Computed values

| formula | symmetry | case | functional | WF [eV] |
|---|---|---|---|---|
| orthorhombic La₂AgAuCd intermetallic | Cmmm | (130) surface plane | r²SCAN | 3.0 |
| (321)-oriented A15 IrTi₃ surface | Pm3̄n | - | PBEsol | 3.7 |
| rhombohedral LaMg₂Ni₉ intermetallic | R3̄m | (101̄4) surface plane | r²SCAN | 3.9 |
| cubic Sc₂RuAu intermetallic | Fm3̄m | (110) surface plane | r²SCAN | 3.9 |